D023 InPd$_3$ / r2SCAN / interband ε2 (0.5 eV) 64 / interband ε2 (0.75 eV) 61 / interband ε2 (1 eV) 65 / interband ε2 (1.25 eV) 51 / interband ε2 (1.5 eV) 38 / interband ε2 (2 eV) 21
MgNbRhIr [F-43m] / r2SCAN / interband ε2 (0.5 eV) 87 / interband ε2 (0.75 eV) 44 / interband ε2 (1 eV) 17 / interband ε2 (1.25 eV) 15 / interband ε2 (1.5 eV) 19 / interband ε2 (2 eV) 19
NiPRh [P4/nmm] / r2SCAN / interband ε2 (0.5 eV) 12 / interband ε2 (0.75 eV) 15 / interband ε2 (1 eV) 19 / interband ε2 (1.25 eV) 24 / interband ε2 (1.5 eV) 29 / interband ε2 (2 eV) 21
Pd$_2$Pt$_2$Rh [R-3m] / r2SCAN / interband ε2 (0.5 eV) 155 / interband ε2 (0.75 eV) 99 / interband ε2 (1 eV) 61 / interband ε2 (1.25 eV) 42 / interband ε2 (1.5 eV) 34 / interband ε2 (2 eV) 21
Sr2Pt [P-62m] / r2SCAN / interband ε2 (0.5 eV) 51 / interband ε2 (0.75 eV) 38 / interband ε2 (1 eV) 34 / interband ε2 (1.25 eV) 32 / interband ε2 (1.5 eV) 19 / interband ε2 (2 eV) 10
La$_2$Se$_3$Sr [P-3m1] / r2SCAN+rVV10 / interband ε2 (3 eV) 1.7 / interband ε2 (5 eV) 7.5
Pd$_2$RuSc$_3$ [P4/mmm] / r2SCAN / interband ε2 (3 eV) 8.4 / interband ε2 (5 eV) 12
Au$_6$CaLa$_5$ [Immm] / r2SCAN / interband ε2 (3 eV) 3.6 / interband ε2 (5 eV) 8.8
SrBe13 [Fm-3c] / r2SCAN / interband ε2 (0.5 eV) 33 / interband ε2 (0.75 eV) 25 / interband ε2 (1 eV) 26 / interband ε2 (1.25 eV) 35 / interband ε2 (1.5 eV) 32 / interband ε2 (2 eV) 22
Co$_4$MoTa [F-43m] / r2SCAN / interband ε2 (3 eV) 24 / interband ε2 (5 eV) 10
Ca$_2$MgPt$_3$Zn$_4$ [P-4m2] / r2SCAN / interband ε2 (0.5 eV) 97 / interband ε2 (0.75 eV) 62 / interband ε2 (1 eV) 41 / interband ε2 (1.25 eV) 29 / interband ε2 (1.5 eV) 20 / interband ε2 (2 eV) 17
In$_2$LaPtRh [P4/nmm] / r2SCAN / interband ε2 (3 eV) 10 / interband ε2 (5 eV) 5.3